Computed values

With DFT (PBEsol), we obtain for rhombohedral antimony (R-3m) ((0001)-plane biaxial strain: -1%) a lattice strain perpendicular to the (0001) planes of 1.113 %.
Calculations on NaInSe2 (R-3m) ((0001)-plane biaxial strain: +2.4%) with DFT (PBEsol) yield a lattice strain perpendicular to the (0001) planes of -1.790 %.
Calculations on 2H-SnS2 (P-3m1) (+1.6% biaxial strain in the (0001) plane) with PBE+D3(BJ) (remark: doubtful) yield a lattice strain perpendicular to the (0001) planes of -1.328 %.
Calculations on NaNCO (R3m) ((0001)-plane biaxial strain: +1%) with DFT (r2SCAN) yield a lattice strain perpendicular to the (0001) planes of -0.475 %.